Simulation summary

- diffusion of the pair of substitutional P and a vacancy on Al sites along the Σ5 (310)[001] symmetric tilt grain boundary in CsCl-type RhAl: r²SCAN (remark: not checked against measurements; a path might leave an antisite behind) migration activation energy E$_a$,m parallel to [1$\bar{3}$0] 3.66 eV, lowest-direction migration energy relative to bulk -0.81 eV, migration barrier in the easiest direction minus the bulk's, plus the segregation energy -2.31 eV